Simulation summary

transition-state theory on HSE06-D3(BJ)//r2SCAN+rVV10 gives the reaction O-H* + HfI4 → O-HfI3* + HI at a full inhibitor layer of acetic acid (bound by AcOH + OH* → C2H3O2* + H2O; 3.4 per nm²), less one molecule per cell, on a-SiO2 with a surface OH coverage of 4.1 per nm² (1.45 nm² cell, gas at 10 Pa) (remark: not checked against measurements; an unconfirmed saddle; one patch of a glass that a learned potential made; the slab has a lower form; with estimated vibrations) an Arrhenius parameter Ea for the rate constant from the adsorbed state at 250 °C of 0.57 eV, a log10 of the rate constant from the adsorbed state in s⁻¹ at 250 °C of 7.6, a log kb (base 10, backward reaction, s⁻¹) at 250 °C of 8.7 and a log10 of the reactive uptake coefficient at 250 °C of 0.0.

transition-state theory on ωB97M-V//r2SCAN+rVV10 predicts that the reaction Mo(CO)6 → Mo(CO)5* + CO on β-Si3N4(0001) slab with surface densities of 6.0 nm⁻² for Cl and 6.0 nm⁻² for NH (1.50 nm² cell, gas at 10 Pa) (remark: r2SCAN+rVV10 missed its lab check on sticking probabilities) has an Arrhenius parameter Ea for the rate constant from the adsorbed state at 250 °C of 1.44 eV, a log10 of the rate constant from the adsorbed state in s⁻¹ at 250 °C of -0.4, a log kb (base 10, backward reaction, s⁻¹) at 250 °C of 7.7 and a log10 of the reactive uptake coefficient at 250 °C of -13.9.